Calculated properties

Within HSE06, the magnesium–vacancy complex (Mg(Al)–V(O)) in alpha-Al2O3 (net magnetization 1 μB (q = 0), 0 μB (q = -1)) is found to have a (0/-1) CTL above the VBM of 4.65 eV and a (0/-1) CTL below the CBM of 3.47 eV. Rhenium on the bismuth site (Re(Bi)) in rhombohedral Bi2Te3 (No. 166) was studied in DD-RSH-CAM (remark: spin-orbit coupling matters here, and is left out; less sure for a partly filled d or f shell; this method missed its lab check), where its (+1/0) CTL above the VBM equals 0.61 eV and its (+1/0) CTL below the CBM equals 0.09 eV. Within HSE06, the gallium–vacancy complex (Ga(Al)–V(N)) in AlN (net magnetization 1 μB (q = +2), 0 μB (q = +1)) is found to have a (+2/+1) CTL above the VBM of 0.85 eV and a (+2/+1) CTL below the CBM of 4.75 eV. the Ti adatom on freestanding monolayer 2H-WSe2 under 4% biaxial tensile strain was studied in rev-vdW-DF2 (remark: such values missed their lab check), where its (+2/+1) CTL above the VBM equals -0.29 eV, its (+2/+1) CTL below the CBM equals 1.38 eV and its position of the +2/+1 defect transition level relative to E_vac equals -5.71 eV. Boron on the selenium site (B(Se)) in ZnSe was studied in DD-RSH-CAM, where its (+3/0) CTL above the VBM equals 1.08 eV and its (+3/0) CTL below the CBM equals 2.00 eV. Within HSE06, C on O's site next to interstitial H in HfZrO4 (Pc) (on the O site with 2 Hf + 2 Zr neighbours at a mean 2.19 Å, net spin 1 μB at charge 0 and 0 μB at charge -1, in a metastable form at charge 0) (remark: one charge is never the lowest (negative U)) is found to have a (0/-1) CTL above the VBM of 2.47 eV and a (0/-1) CTL below the CBM of 3.15 eV. Within DD-RSH-CAM, tin on the sulfur site (Sn(S)) in 2H-MoS2 (remark: a charge may not be stable) is found to have a (+1/0) CTL above the VBM of 0.02 eV. Interstitial Si in 3C-SiC (F-43m) (net spin 1 μB at charge +1 and 0 μB at charge 0) was studied in DD-r2SCAN (remark: one charge is never the lowest (negative U)), where its (+1/0) CTL above the VBM equals 1.71 eV and its (+1/0) CTL below the CBM equals 0.89 eV.